DFT results

ordered Zr0.75Ti0.25O2 (space group P2_1/c) | r2SCAN+rVV10 | density: 5.48 g/cm³ | cohesive energy: 7.47 eV/atom
MoO3 (space group Pmc2_1), wavelength: 193 | HSE06 with independent particles | absorption coefficient at 193 nm on HSE06's bands: 119.29 per μm | electronic permittivity by independent particles on HSE06's bands: 5.13 | Abbe number on HSE06's bands: 16.2 [measured: MoO3 (Pnma): electronic permittivity = 5.7]